Simulation summary

Sr2CaAsPO8 (R3m) by r²SCAN+D4 (remark: doubtful: it includes the strain energy of another functional's geometry) → enthalpy of mixing ΔH_mix from the R-3m end members Sr2CaP2O8 and Sr2CaAs2O8 9.857 meV/atom